At the r2SCAN level, the EuCl₃O₁₂ (112̄0) surface in P6₃/m (outermost layer O, subsurface 2 O, half a plane of Cl₂O₂, 2 O, Cl, 2 O and Cl, from the bulk band edges) shows an ionization potential of 8.90 eV.
According to HSE06, the MgSe₂ (1 0 1) surface in Pnnm (outermost layer Se, subsurface Mg, from the bulk band edges) has an ionization potential of 5.90 eV.
At the r2SCAN+rVV10 level, the Bi₂Ba₃Se₆ (0 0 1) surface in C2/m (outermost layer half a plane of Se, subsurface Bi, from the bulk band edges) shows an ionization potential of 5.31 eV.
At the HSE06 level, the (100) surface of Pb9O4Br10 in P4/n (ending in Pb over Br, from the bulk band edges) shows an ionization potential of 6.80 eV.
According to HSE06, the (0001) surface of PtSe2 in R-3m (ending in Se over Pt, Se and Se, from the bulk band edges) has an ionization potential of 5.08 eV.
According to r2SCAN, the 57R-SiC (011̄2) surface (outermost layer SiC (out of Si₄C₄), subsurface half a plane of Si₄C₄, Si₃C₃ (out of Si₄C₄), Si₂C₂ (out of Si₃C₃) and Si₄C₄, from the bulk band edges) has an ionization potential of 5.81 eV. In experiments on SiC (cubic, F-43m), the ionisation energy is 7 eV (photoemission threshold).
According to r2SCAN+rVV10, the (011) surface of ScPS4 in P-1 (ending in S over S, P and Sc, from the bulk band edges) has an ionization potential of 6.78 eV.
According to HSE06, the double perovskite NbInSr₂O₆ (0 1 0) surface in P2₁/c (outermost layer O, subsurface O and Sr, from the bulk band edges) has an ionization potential of 7.56 eV.
At the HSE06 level, the CaBa₃Si₂ (0 1 0) surface in Ibam (outermost layer Ba, subsurface Si, from the bulk band edges) shows an ionization potential of 1.92 eV.
According to HSE06, the (100) surface of K2SrCu(NO2)6 in Fmmm (ending in 2 O over SrCuN4O4, from the bulk band edges) has an ionization potential of 6.62 eV.
At the HSE06 level, the BaGe₂P₂ (1 0 0) surface in P4₂mc (outermost layer half a plane of Ba, subsurface Ge, from the bulk band edges) shows an ionization potential of 2.48 eV.
At the r2SCAN+rVV10 level, the Nb₃Cl₈ (0001) surface in P3̄m1 (outermost layer 3 Cl, subsurface Cl, from the bulk band edges) shows an ionization potential of 4.91 eV.
At the r2SCAN level, the Cu₃PSe₃S (0 1 0) surface in Cm (outermost layer half a plane of CuSe, subsurface CuPSeS, from the bulk band edges) shows an ionization potential of 5.36 eV.
According to r2SCAN+U+rVV10, the Mn(H₂PO₄)₂·2H₂O (1 0 0) surface in P2₁/c (outermost layer 2 H (out of H₂O), subsurface half a plane of O, H, O (out of H₂O) and HO₂, from the bulk band edges) has an ionization potential of 5.83 eV.
At the r2SCAN level, the AlGaO₃ (0001) surface in R32 (outermost layer Ga, subsurface 3 O, from the bulk band edges) shows an ionization potential of 6.96 eV.
At the r2SCAN level, the Mo₃In₂O₁₂ (0 1 0) surface in Pbcn (outermost layer 4 O, subsurface Mo and 2 Mo, from the bulk band edges) shows an ionization potential of 10.05 eV.
At the r2SCAN level, the Au₂BaO₄ (0 0 1) surface in I4₁/a (outermost layer half a plane of Au, subsurface 2 O, from the bulk band edges) shows an ionization potential of 5.59 eV.
According to HSE06, the (011) surface of C5H6O6U in P21/c (ending in half a plane of O over H, from the bulk band edges) has an ionization potential of 8.65 eV.
At the HSE06 level, the La₃Si₆N₁₁ (1 1 1) surface in P4bm (outermost layer 2 N, subsurface 2 Si, from the bulk band edges) shows an ionization potential of 6.31 eV.
At the r2SCAN level, the IrBa₂O₅ (1 0 1) surface in Pnma (outermost layer 2 O, subsurface Ba, from the bulk band edges) shows an ionization potential of 4.37 eV.
At the HSE06 level, the Y₂O₄ (0 0 1) surface in C2/m (outermost layer O, subsurface Y, from the bulk band edges) shows an ionization potential of 6.59 eV.
At the r2SCAN+rVV10 level, the B₂S₂O₉ (0 0 1) surface in C2 (outermost layer O, subsurface SO, from the bulk band edges) shows an ionization potential of 9.87 eV.
According to r2SCAN, the 3R-InCuO₂ (011̄2) surface (outermost layer O, subsurface CuIn, from the bulk band edges) has an ionization potential of 4.91 eV.
According to r2SCAN, the gamma-MnP₄ (1 1 0) surface (outermost layer half a plane of P, subsurface P and MnP, from the bulk band edges) has an ionization potential of 5.07 eV.
At the HSE06 level, the MnK₆S₄ (112̄0) surface in P6₃mc (outermost layer K, subsurface KS, from the bulk band edges) shows an ionization potential of 3.01 eV.
At the HSE06 level, the Cd₂HgTe₂Se (1 0 0) surface in Cmc2₁ (outermost layer Te, subsurface Cd, from the bulk band edges) shows an ionization potential of 5.59 eV.
At the HSE06 level, the Sb₈Se₃S₉ (0 1 1̄) surface in P1̄ (outermost layer 2 S, subsurface Se, from the bulk band edges) shows an ionization potential of 6.23 eV.
At the r2SCAN+U level, the RuCoSr₃O₆ (1 0 0) surface in C2/c (outermost layer O, subsurface Sr, from the bulk band edges) shows an ionization potential of 4.04 eV.
According to HSE06, the YH₃ (101̄0) surface in P6₃cm (outermost layer H, subsurface YH, H and YH₃, from the bulk band edges) has an ionization potential of 3.07 eV.
At the r2SCAN level, the (100) surface of HfZrO4 in P4/nbm (ending in 2 O over HfZr, from the bulk band edges) shows an ionization potential of 8.24 eV.
According to HSE06, the orthorhombic CdCu₂GeS₄ (0 1 0) surface (outermost layer 2 S, subsurface 2 Cu, from the bulk band edges) has an ionization potential of 5.81 eV.
At the HSE06 level, the Ir₂RuBa₄O₁₀ (0 1 0) surface in Cmc2₁ (outermost layer 2 O, subsurface 2 Ba and RuIrO₂, from the bulk band edges) shows an ionization potential of 3.20 eV.